Computed values

Crystal; Symmetry; System; Method; Film's refractive index n at 193 nm; Film's extinction coefficient k at 193 nm
K2TlY2ScS6; C2/m; gap: HSE06, wavelength: 193, period: 100, width: 30, height: 150; r2SCAN with the gap of HSE06, with independent particles; 1.94; 1.57